Computed values

Pt₂MgAgO₆ [#65]
functional: DFT-r2SCAN
mean atomic spin moment of silver including its induced spin density: 1 μ_B

CsCoCl₃ (cesium cobalt trichloride) [#194]
functional: r2SCAN+U+rVV10
mean atomic spin moment of cobalt including its induced spin density: 3 μ_B

PdFeCaGe₂ [#119]
functional: DFT-r2SCAN
mean atomic spin moment of iron including its induced spin density: 2.87 μ_B

IrAgTeO₆ [#163]
functional: DFT-r2SCAN
mean atomic spin moment of iridium including its induced spin density: 1.79 μ_B

TiVP2 [P-3m1]
functional: DFT-r2SCAN
mean atomic spin moment of vanadium including its induced spin density: 1.98 μ_B

MnCoAgCl₆ [#163]
functional: DFT-r2SCAN
mean atomic spin moment of cobalt including its induced spin density: 2.99 μ_B
mean atomic spin moment of manganese including its induced spin density: 4.02 μ_B

Fe₂CoF₈ [#121]
functional: r2SCAN+U
mean atomic spin moment of cobalt including its induced spin density: 3 μ_B
mean atomic spin moment of iron including its induced spin density: 5 μ_B

MnCl₂·2H₂O [#12]
functional: r2SCAN+U+rVV10
mean atomic spin moment of manganese including its induced spin density: 5 μ_B